Crystal  Space group  Functional  Mean atomic volume [A^3/atom]
Y4Bi2NbSbS14  #12  SevenNet-0 (machine-learned potential)  24